Computed values

Within DFT-PBEsol, GaVC₂ [P6₃mc] is found to have a hole effective mass mh* harmonically averaged over directions of 0.489 m₀.
Mn2NiO3 [P-3m1] was studied in DFT-r2SCAN, where its magnetic moment per atom equals 0.00 μB per atom.
Within HSE06@PBE, rhombohedral BiAlO₃ [R3c] is found to have a calculated band gap of 4.00 eV.
Within r²SCAN+D3(BJ), SnZnO₂ [P4mm] is found to have a volume per atom of 16.8 Å³ per atom.
Within DFT-PBE, B2 NiZn is found to have a mean density of states in a window of roughly ±0.2 eV centred on EF of 0.599 states/eV per atom and a mean Fermi speed of 4.432 10⁵ m/s.
Within DFT-PBE, SnGe₂STe₂ [Cm] is found to have a lattice parameter a of 7.671 angstrom, a lattice parameter b of 4.205 angstrom, a c-axis lattice parameter of 10.30 angstrom, a theoretical density of 5.516 g/cm³, a mean nearest-neighbor separation of 2.720 angstrom and a β (conventional cell) of 92.55 °.
BaCaMn₂Bi₄ [P4mm] (-2% biaxial strain parallel to (100)) was studied in DFT-PBEsol (remark: not the ground state), where its c-axis lattice parameter equals 10.78 angstrom, its theoretical density equals 8.406 g/cm³, its mean nearest-neighbor separation equals 3.030 angstrom, its minimum first-shell coordination distance d_min of Ca equals 3.320 angstrom, its largest Ca–ligand distance in the first coordination shell equals 3.431 angstrom and its strain perpendicular to the (100) plane equals 1.639 %.
zinc-blende InN was studied in DFT-HSE06, where its calculated band gap equals 0.51 eV. Measurements on it find a band gap of 0.61 eV (zincblende, direct).
CoSi [P6₃/mmc] was studied in RPBE, where its electronic density of states at the Fermi level N(EF) equals 0.852 states/eV per atom and its mean Fermi speed equals 3.463 10⁵ m/s.
Hg5S3Se2 [I-4m2] was studied in DFT-PBEsol, where its theoretical density equals 7.816 g/cm³, its mean nearest-neighbor separation equals 2.580 angstrom, its lattice parameter a equals 4.234 angstrom, its c-axis lattice parameter equals 29.79 angstrom and its average nearest-neighbor distance at the 4-coordinate Hg site equals 2.589 angstrom.
Within DFT-PBE, SnGeSe2 [R-3m] is found to have a lattice parameter a of 4.141 angstrom, a c-axis lattice parameter of 20.37 angstrom, a theoretical density of 5.753 g/cm³, a mean nearest-neighbor separation of 2.899 angstrom, a minimum first-shell coordination distance d_min of Sn of 3.003 angstrom and a largest Sn–ligand distance in the first coordination shell of 3.003 angstrom.
NiTa₂O₆ [P-1] (+1% biaxial strain parallel to (001)) was studied in DFT-PBEsol, where its lattice parameter a equals 5.029 angstrom, its lattice parameter b equals 7.456 angstrom, its c-axis lattice parameter equals 9.104 angstrom, its theoretical density equals 7.746 g/cm³, its mean nearest-neighbor separation equals 1.849 angstrom and its minimum first-shell coordination distance d_min of Ta equals 1.774 angstrom.
CaCuOS [Pmmm] (at 1.5 GPa) was studied in DFT-PBE (remark: doubtful), where its mean density of states in a window of roughly ±0.2 eV centred on EF equals 0.246 states/eV per atom.
Within MACE-MPA-0 (machine-learned potential), In2GeHfO7 [Cm] is found to have a volume per atom of 14.6 Å³ per atom.
CuInBr2I2 [P2/m] was studied in PBE+D3(BJ), where its volume per atom equals 29.8 Å³ per atom.
hexagonal CsMgCl3 [P63/mmc] (+1.5% uniaxial strain along [0001], other dimensions held) was studied in DFT-PBE, where its electron effective mass m* equals 0.39 m₀.